HSE06 ΔSCF on r²SCAN+rVV10 geometries gives a surface Hf atom (bonded to 6 O, and to N of the adsorbate; 1.5 Å below the adsorbate-free surface's top heavy atom) beside intact adsorbed NEt3 on hydroxylated monoclinic HfO2(-111), with 2.3 terminal OH and 2.3 bridging OH per nm² (coverage 0.76 per nm²) (remark: its lab check passed, but had no case like this; its calibration, in a metal, may not carry over; less sure for a transition metal in a compound) a BE(Hf 4f7/2) relative to E_vac of the surface prior to adsorption (single-line experimental calibration) of 21.58 eV.